Computed values

When the reaction O-H* + HfCp2Cl2 → O-Hf(C5H5)2Cl* + HCl (HfCp2Cl2 = dichlorobis(cyclopentadienyl)hafnium) at a full inhibitor layer of bis(dimethylamino)dimethylsilane (bound by SiMe2(NMe2)2 + H* → SiC4H12N* + C2H7N; 2.1 per nm²), less one molecule per cell, on amorphous SiO2 with 4.1 OH per nm² (1.45 nm² cell) is calculated with rev-vdW-DF2//r2SCAN+rVV10 (remark: not checked against measurements; one patch of a glass that a learned potential made; the reference layer relaxed to a lower form; the slab has a lower form), the ΔE_TS (vs. separated reactants) is 0.46 eV, the activation barrier from the adsorbed state is 1.26 eV, the shift of the transition-state energy by the inhibitor, inhibited less uninhibited surface, each at its best site is 0.75 eV, the ΔE_r for forming the adsorbed products from the non-interacting reactants is 0.01 eV and the net reaction energy with reactants and products at infinite separation is 0.15 eV.
When the gas-phase reaction SnF4 + H2S → SnF3(SH) + HF is calculated with PBE0-D3(BJ) (remark: not checked against measurements), the enthalpy change of the reaction at 298 K is -34.5 kJ mol⁻¹ and the entropy of reaction at 298 K and 1 bar is 17 J/(mol K).
When the reaction HfCl4 → HfCl3* + Cl* on bare Mo(110) surface (1.12 nm² supercell) is calculated with optB88-vdW//r2SCAN+rVV10 (remark: r2SCAN+rVV10 missed its lab check on barriers; an unconfirmed saddle), the activation barrier from the adsorbed state is 0.06 eV and the ΔE_TS (vs. separated reactants) is -2.76 eV.
When a Zn atom (bonded to 3 O; to 4 O without the defect; 2.79 Å from the defect) at an O vacancy holding one H (charge -1; as H on metal; the missing O was bonded to 1 In and 2 Zn; nearest metals Zn at 1.9 Å, In at 2.4 Å, Zn at 2.8 Å, Ga at 3.2 Å and Ga at 3.4 Å) in amorphous InGaZnO4 of low density (5.24 g/cm³) is calculated with DFT (r2SCAN) (remark: not checked against measurements; a learned potential made the glass; metals trap two of the electrons, and in HSE06 such forms are almost never as stable as charge +1; without the cell's charged background, about 0.2 eV higher per unit of positive charge; with the core hole its sign may differ), the Zn 1s binding energy shift in the initial-state approximation, relative to the Zn mean in the pristine film is 1.10 eV and the Zn 1s binding energy shift in the initial-state approximation, relative to the same atom without the defect is 1.30 eV.